{"formula": "Sn4C5", "sg": "I4/m", "xc": "LDA", "density of states within about 0.2 eV of the Fermi energy [states/eV per atom]": 0.650}
{"formula": "PtGe2", "sg": "Pnnm", "xc": "r²SCAN", "remark": "without LO-TO splitting", "maximum zone-center phonon frequency (no LO-TO splitting) [1/cm]": 253}
{"formula": "Hf2SnSiO8", "sg": "I-4m2", "xc": "MACE-MPA-0 (machine-learned potential)", "Hill shear modulus [GPa]": 52.60, "isotropic Young's modulus in the Voigt–Reuss–Hill (VRH) scheme [GPa]": 145.0, "highest Γ-point phonon frequency of the simulation cell [1/cm]": 918.3, "ν (Hill average)": 0.378, "aggregate compressional wave velocity VP [km/s]": 6.142, "polycrystalline transverse sound velocity [km/s]": 2.718}
{"formula": "CrRh2Pt", "sg": "C2/m", "xc": "AM05+SOC", "total magnetic moment per atom [Bohr magnetons per atom]": 0.42}
{"formula": "CaGeBr4", "sg": "C2/m", "case": "with the lattice vectors of CaGeCl4", "xc": "r2SCAN+rVV10", "lowest zone-center optical phonon frequency (negative if imaginary) [1/cm]": 33.84}
{"formula": "MoSi2-type Au2Al", "xc": "mBEEF", "density of states within about 0.2 eV of the Fermi energy [states/eV per atom]": 0.228, "mean Fermi velocity ⟨vF⟩ [10⁵ m/s]": 11.98}
{"formula": "Hf2Nb2N3", "sg": "I4/mmm", "xc": "MACE-MPA-0 (machine-learned potential)", "Hill shear modulus [GPa]": 108.0, "isotropic Young's modulus in the Voigt–Reuss–Hill (VRH) scheme [GPa]": 284.2, "C11 [GPa]": 488.4, "C12 [GPa]": 159.4, "C13 [GPa]": 164.9, "C33 [GPa]": 376.6}
{"formula": "CsOsF6", "sg": "R-3m", "xc": "B1WC", "atomic volume [Å3/atom]": 19.0}
{"formula": "LiYTe2", "sg": "R-3m", "xc": "r²SCAN", "calculated band-gap energy [eV]": 1.34}
{"formula": "ZrMoSe2Te2", "sg": "P3m1", "xc": "LAK", "remark": "doubtful: it includes the strain energy of another functional's geometry", "ΔHf [eV atom⁻¹]": -0.62}
{"formula": "TlNbO4", "sg": "Pnc2", "xc": "DD-RSH-CAM", "calculated Eg^dir [eV]": 4.131}
{"formula": "NbW2RuC4", "sg": "Cmm2", "xc": "PBEsol", "remark": "without LO-TO splitting", "maximum zone-center phonon frequency (no LO-TO splitting) [1/cm]": 697}
{"formula": "La2NiSn3", "sg": "Pmm2", "xc": "PET-OMat-S (machine-learned potential)", "atomic volume [Å3/atom]": 27.2}
{"formula": "SiGe3O8", "sg": "P2", "xc": "r²SCAN", "calculated density [g/cm³]": 5.918, "mean NN distance [Å]": 1.819, "cell parameter a [Å]": 4.251, "b lattice parameter [Å]": 5.255, "c lattice constant [Å]": 4.698, "lattice parameter β (conventional cell) [deg]": 90.63}
{"formula": "TaNi6Al", "sg": "P4/mmm", "xc": "r2SCAN+rVV10", "density of states within about 0.2 eV of the Fermi energy [states/eV per atom]": 0.188}
{"formula": "Cd2In3GaO8", "sg": "R-3m", "xc": "RPA@r2SCAN", "ΔHf [eV atom⁻¹]": -1.75}
{"formula": "BaTi2O5", "sg": "Pmmn", "xc": "BEEF-vdW", "ΔHf [eV atom⁻¹]": -3.19}
{"formula": "K2TaNbO6", "sg": "Imm2", "case": "under biaxial strain of -1% in the (010) plane", "xc": "r²SCAN", "remark": "without LO-TO splitting", "maximum zone-center phonon frequency (no LO-TO splitting) [1/cm]": 921}
{"formula": "LiIn2SbTe2", "sg": "I-4m2", "case": "under biaxial strain of +1.5% in the (110) plane", "xc": "HSE06", "calculated band-gap energy [eV]": 1.04}
{"formula": "Z-phase TaCrN", "sg": "P4/nmm", "case": "under biaxial strain of +1.5% in the (001) plane", "xc": "HSE06", "calculated band-gap energy [eV]": 0.00}
{"formula": "NbPt", "sg": "P2/m", "case": "with the lattice vectors of NbCu", "xc": "LDA", "calculated band-gap energy [eV]": 0.00, "experimental value": "unstrained NbPt (phase not stated): band gap 0 eV (a metal, no gap)"}
{"formula": "Cu2STe", "sg": "R3m", "xc": "PET-OMAD-S (machine-learned potential)", "lowest zone-center optical phonon frequency (negative if imaginary) [1/cm]": 44.42}
{"formula": "CuAgIn2Se2Te2", "sg": "P1", "case": "shear strain of +1.5% between the [010] and [100] directions", "xc": "MACE-MPA-0 (machine-learned potential)", "remark": "without LO-TO splitting", "maximum zone-center phonon frequency (no LO-TO splitting) [1/cm]": 184}
{"formula": "CdGeAsSb", "sg": "Cc", "xc": "r2SCAN+rVV10", "remark": "doubtful: it includes the strain energy of another functional's geometry", "ΔHf [eV atom⁻¹]": -0.04}